Simulation summary

Crystal; Space group; Case; Functional; Result
rhombohedral LiAlPb2O6; R3, rhombohedral; Hg dopant on a Li site, 1 in 4; DFT (r2SCAN); "lattice parameter along the a axis 5.379 Å; lattice constant c 14.43 Å; ⟨d⟩ from the doped site to its 3 NNs 2.193 Å; ΔV_atom/V_atom 5.244 %"
monoclinic CaPb2Br6; C2/m, monoclinic; -; r2SCAN+rVV10; "lattice parameter along the a axis 17.48 Å; cell parameter along the b axis 4.350 Å; lattice constant c 7.878 Å; ρ 5.179 g/cm³; nearest-neighbor distance averaged over all atoms 2.921 Å; β (conventional cell) 90.06 degrees"